We ran r2SCAN-D4//ωB97X-D3(BJ) on the product-side complex of the gas-phase protolysis V(N(CH₃)₂)4 + CH₃OH = V(N(CH₃)₂)3(CH₃O) + HN(CH₃)₂ (2S+1 = 2) (remark: not checked against measurements) and found that its H − H(separated reactants) at 298 K is -57.3 kJ mol⁻¹. When a gas-phase oxidative-addition intermediate (reactants RhCl₃ + GeH₄, product RhH(GeH₃)Cl₃) (spin multiplicity 1, containing both the breaking and the forming bonds) is calculated with PW6B95-D3(BJ)//ωB97X-D3(BJ) (remark: not checked against measurements; a ground state's spin is unsure), the H − H(separated reactants) at 298 K is -52.7 kJ mol⁻¹. We ran PBE0-D3(BJ)//ωB97X-D3(BJ) on the reactant complex of the gas-phase protolysis Mo(OH)3Cl + H2O → Mo(OH)4 + HCl (triplet) (remark: not checked against measurements) and found that its H − H(separated reactants) at 298 K is -51.6 kJ mol⁻¹. When the reactant complex of the gas-phase protonolysis Pt(acac)2 + HN(CH₃)₂ → Pt(N(CH₃)₂)(acac) + Hacac (singlet; Hacac: acetylacetone (enol), acac: acetylacetonate) is calculated with ωB97M-V//ωB97X-D3(BJ) (remark: not checked against measurements), the H − H(separated reactants) at 298 K is -36.0 kJ mol⁻¹.